- Mo(110), with half a layer of O in threefold hollows (2×1), I atom (bonded to Hf, and to 3 Mo of the surface) of intact adsorbed HfI4, coverage 0.89 per nm²: RPBE ΔSCF on r2SCAN+rVV10 geometries (remark: not checked against measurements) core-level I 3d5/2 binding-energy shift (relative to I bonded to Hf in gaseous HfI4, after adding the adsorbate-free surface's work function) -1.47 eV
- the aqueous cleavage of the In-Sb bond of InCl2(H2O)-SbH2 (a cluster model of InSb) by HBr, 3 further explicit waters, etchant at 1 mol/L, its parts already together, an alternative to the lowest path found, a path on which the metal first binds the new group: r2SCAN-D4/SMD//B3LYP-D4 (remark: this method missed its lab check; the metal has fewer neighbors than in many solids, so may react far more easily than its film; the metal may hold too few waters; ωB97M-V's barriers on metals are below measured ones) Gibbs energy barrier at 25 °C (largest rise from the reactants or any minimum reached first) 86.5 kJ/mol